Zr_Cu at the θ-CuAl2(001) (Al-terminated)/bilayer-graphene coincidence interface, substituting for Cu 0.5 Å from the interface plane, one solute atom per 1.08 nm², matched at 3:20 surface cells, rotated by 15°, graphene strained by 3.5% and -0.4% by r²SCAN+rVV10 (remark: not checked against measurements; an idealized interface, with no sites tried inside the graphene; the boundary rebuilt around the solute; the solute relaxes over 1 Å off that site) → segregation energy from a substitutional site in bulk CuAl2 (negative if bound) -1.42 eV
layered hexagonal (held flat) Zn0.67Mg0.33O with S on 8.33% of the anion sites, σ = 0, single SQS configuration, Zn32Mg16O44S4 by r2SCAN (remark: not checked against measurements) → lattice constant a 3.481 Å, lattice constant c 4.512 Å
AlMo3 (Pm-3n), vacancy-assisted Si migration, begun from Si on an Mo site and an Mo vacancy, lowest pair configuration with Si relocated to an Al site by r2SCAN (remark: this method missed its lab check; an upper bound) → activation energy of diffusion at a fixed vacancy concentration 1.58 eV
amorphous 5:1:3 indium-gallium-zinc oxide, O atom (bonded to 2 In and 1 Ga; 3.21 Å from the defect) at an O vacancy (charge 0; the missing O was bonded to 2 In, 1 Ga and 1 Zn; nearest metals In at 1.7 Å, In at 1.9 Å, Zn at 2.6 Å, Ga at 3.2 Å and Ga at 3.3 Å) by r2SCAN (remark: not checked against measurements; a learned potential made the glass; with the core hole its sign may differ) → initial-state O 1s binding-energy shift (relative to its element's mean in the defect-free film) -0.39 eV, initial-state O 1s binding-energy shift (relative to the same atom without the defect) -0.28 eV
SiO2(101) (α-cristobalite, single SiOH: 4.9 nm⁻²), surface O atom (bonded to Si; 2.8 Å below the adsorbate-free surface's top heavy atom) beside adsorbed atomic F, surface coverage 0.61 nm⁻² by r²SCAN on r²SCAN+rVV10 geometries (remark: at best metastable, as a reacted form is lower; a bond of the surface opens; less sure, as electrons probably drifted into a level that the hole pulls down) → Bader charge of O (with the core hole, counting its charge) -0.78 e, local spin moment of O (with the core hole) 0.12 μB
clean platinum (111) surface, ordered monolayer of the thiol C6H5F9S (R-SH → RS* + ½ H2, R = 1H,1H,2H,2H-perfluorohexyl) by optB88-vdW on rev-vdW-DF2 geometries (remark: not checked against measurements; a small difference, which magnifies errors) → reaction energy per added molecule (on going from 2.50 to 3.00 per nm², negative if favourable) -1.8 eV, reaction energy per added molecule (on going from 3.00 to 3.75 per nm², negative if favourable) -2.1 eV
elementary step TiI4* → TiI3* + I* on Al3Ti(110) (Al termination) with CH3CH(CH2)CH3 pre-adsorbed at 3.6 per nm², lateral cell area: 1.4 nm² by r²SCAN+rVV10//rev-vdW-DF2 (remark: the same calculation in rev-vdW-DF2 missed its lab check on clean surfaces' barriers; it binds differently on the clean surface) → energy of the transition state less that on the clean surface, both relative to the gas 2.50 eV
a single Pt adatom on Cu(111) under 1.5% of biaxial tension by r²SCAN+rVV10 → distance to the nearest Cu atom (at the easiest hop's saddle) 2.38 Å, height above the clean surface's outermost atom (at the easiest hop's saddle) 1.82 Å, Bader charge (at the easiest hop's saddle) -0.50 e, magnitude of its Hirshfeld spin moment (at the easiest hop's saddle) 0.00 μB